Simulation summary

HSEsol run on GdIr2Si2 (I4/mmm) finished: density of states within about 0.4 eV of the Fermi level = 0.245 states/eV per atom, largest spin moment on one atom = 7.139 μB
DFT-r2SCAN run on YAs2P (Pm) finished: volume = 21.2 Å³ per atom
PET-MAD-S 1.6 (machine-learned potential) run on Hf2GaSb3 (P-4m2), under 4.5 GPa pressure (remark: without LO-TO splitting) finished: top optical phonon = 202 cm⁻¹
rev-vdW-DF2 run on GeSi9C2 (Pmm2) (remark: doubtful: it includes the strain energy of another functional's geometry) finished: energy of formation = 0.21 eV per atom
r²SCAN+D3(BJ) run on CrIrS (Cmcm) finished: energy of formation = -0.32 eV per atom
DFT-r2SCAN run on rock-salt NaBr (Fm-3m), +2% uniaxial strain along [110], other dimensions held finished: mean distance to the nearest neighbour = 2.966 Å, shortest distance from Na to its first shell of neighbours = 2.966 Å, longest distance from Na to its first shell of neighbours = 2.996 Å
DD-RSH-CAM run on Hf2PtS5Se (P3m1), uniaxially strained by +2% along [1-100] finished: theoretical band gap = 1.28 eV
MACE-MPA-0 (machine-learned potential) run on BaCa2SiO5 (P-42m) finished: highest zone-centre vibration of the computed cell = 886.5 cm⁻¹